Calculated properties

Ba3Al2Si2(0 1 0) surface (space group Immm), 5.1 Å thin film by vdW-DF-cx (remark: doubtful: it includes the strain energy of another functional's geometry) -> surface energy 0.91 J/m2
BeFeNiSi (space group F-43m), (110) surface, 7.6 Å film by GGA-PBE (remark: doubtful: it includes the strain energy of another functional's geometry) -> surface energy 2.34 J/m2
fcc Co(0 0 1) surface, 19.3 Å thin film by GGA-PBEsol -> surface energy 2.90 J/m2 [measured: Co (Fm-3m): mean surface energy 1.95 J/m² (solid-vapour, near melting point)]
CoNi2Si6(1 0 0) surface (space group I4/mmm), 5.7 Å thin film by GGA-PBE (remark: doubtful: it includes the strain energy of another functional's geometry) -> surface energy 1.48 J/m2